Computed values

LAK run on rock-salt yttrium antimonide [Fm3̄m, no. 225], neutral Li at an interstitial site, 32-atom cell finished: density of states within about 0.4 eV of the Fermi level = 0.145 states/eV per atom
PBE run on CuAg₄Al [Pm, no. 6] finished: formation energy = 0.0 eV per atom
r2SCAN+D3(BJ) run on In₂SeS [P3m1, no. 156], 2D sheet, 4 layers (remark: doubtful) finished: electron affinity = 5.0 eV
SevenNet-0 (machine-learned potential) run on TiGe₂O₆ [C2, no. 5] finished: bulk modulus = 21 GPa
optB86b-vdW run on Si₂CGe [P3m1, no. 156], (112̄0) slab, 7.1 Å film finished: electron affinity = 4.5 eV
PBEsol run on Fe₃Ru [Imm2, no. 44] finished: density = 10.33 g/cm³, mean distance to the nearest neighbour = 2.429 Å, lattice constant a = 2.527 Å, lattice constant b = 7.896 Å, lattice constant c = 4.328 Å, mean distance from Ru to its 12 nearest neighbours = 2.486 Å
PBE run on Nb₂CN [P3m1, no. 156], (112̄0) slab, 9.9 Å film finished: work function = 3.8 eV
HSE06@PBE run on Si₃H, neutral H monovacancy in a sheet, 32-atom cell finished: calculated widest gap near the Fermi level = 0.995 eV, calculated gap between filled and empty levels = 0.995 eV, net spin moment of the cell = 1 μB, largest spin moment on one atom = 0.221 μB
PBEsol run on ilmenite-type magnesium titanate, (0001) slab, 13.9 Å film finished: calculated smallest direct gap = 3.591 eV [lab value: bulk MgTiO3 (geikielite, R-3): band gap = 3.7 eV]
r2SCAN+D3(BJ) run on 2H-molybdenum diselenide, Sb on the Mo site, 1 in 8 finished: substitution energy = 4.8 eV
MACE-MPA-0+D3(BJ) (machine-learned potential) run on GaAlP₂ [Pmn2₁, no. 31] finished: volume = 20 Å³ per atom
BLYP run on BaFe2PAs [I4mm], Sr substituting for Ba, 1 in 5 (remark: doubtful: it includes the strain energy of another functional's geometry) finished: substitution energy = 0.1 eV